gas-phase dissociation CF3CF=CHF⁻ → CF3CCHF⁻ + F, parent molecule: (Z)-1,2,3,3,3-pentafluoropropene
functional: ωB97M-V//ωB97X-D3(BJ)
remark: not checked against measurements; the ion is twisted about the double bond; the ion is at best metastable
ΔE_diss(0 K): 2.50 eV

gas-phase dissociation Mn(MeCp)(CO)3⁻ → Mn(MeCp)(CO)2⁻ + CO
functional: ωB97M-V//ωB97X-D3(BJ)
remark: not checked against measurements; the double hybrid and the other functionals disagree; a structure keeps a stray imaginary mode; the ion is at best metastable; a dipole-bound anion wouldn't show in this basis
ΔE_diss(0 K): 0.50 eV

gas-phase reaction CClBr2I⁻ → CBr2I⁻ + Cl
functional: ωB97M-V//ωB97X-D3(BJ)
remark: not checked against measurements
ΔE_diss(0 K): 2.38 eV

dissociation of TiOBr⁻ into TiO and Br⁻ in the gas phase
functional: ωB97M-V//ωB97X-D3(BJ)
remark: not checked against measurements
ΔE_diss(0 K): 2.25 eV